{"compound": "Sr2PdPtO6", "space_group": "R-3", "method": "hybrid DFT (HSE06)", "calculated E_gap [eV]": 1.26}
{"compound": "C14H24F4N4Ti", "space_group": "P-1", "method": "hybrid DFT (HSE06)", "calculated E_gap [eV]": 3.51}